Computed values

the second transition state in the aqueous cleavage of the Zr-N bond of ZrF3-NH2 (a cluster model of the oxidised surface of a nitride of Zr) by HF2⁻ (3 further explicit waters, etchant at 1 mol/L, a path on which the metal first binds the new group; at this point: Zr-F forms) was studied in ωB97M-V/SMD//B3LYP-D4, where its Wiberg bond order between the central Zr and the leaving N equals 0.34, its intrinsic atomic orbital (IAO) charge on the Zr center equals 1.89 e, its partial charge on the leaving nitrogen from intrinsic atomic orbital analysis equals -0.80 e and its WBI of the forming Zr–F bond equals 0.08.